Simulation summary

| compound | space group | case | functional | remark | result |
|---|---|---|---|---|---|
| Bi2Sb2SeTe5 | - | neutral tellurium vacancy (site 3 of 5) in a sheet, 20-atom cell | PBEsol | doubtful | work function φ 4.62 eV |
| LaGa2 | Cmmm | under -2.4% of biaxial strain in the (11-20) plane | r2SCAN | - | N(E) within ~0.4 eV of E_F 0.508 states/eV per atom |
| CdSnO3 | C2/m | (100)-oriented surface, 5.8 Å film | optB88-vdW | - | surface energy σ 0.81 J m-2 |
| BeZn3S3Se | P3m1 | (11-20)-oriented surface, 5.6 Å film | HSE03 | - | ionization energy 6.58 eV |